DFT results

Within transition-state theory on optB88-vdW//r2SCAN+rVV10 (no better than guessing on published processes), the initial uptake of MoCl5 after the inhibitor 1,3-dimethylimidazol-2-ylidene (100 Pa; a full layer wherever it stays) on bare Mo(110) versus amorphous Si3N4 with 4.3 NH2 and 4.3 NH per nm² (precursor at 10 Pa) (remark: r2SCAN+rVV10 missed its lab check on sticking probabilities; first steps on ideal surfaces, not a film's selectivity; one patch of a glass that a learned potential made; the limits are for a further step that takes 1 s or no time; the slab has a lower form; this approach missed its lab check on selectivity; uptake on Mo(110) may be too high; uptake on Si3N4 may be too high) is found to have a lower bound on the orders of magnitude by which uptake is faster on Mo(110) than on Si3N4 at 550 °C of -4.2 and a maximum log10 ratio of uptake rates, Mo(110) over Si3N4, at 550 °C (upper bound) of 0.4.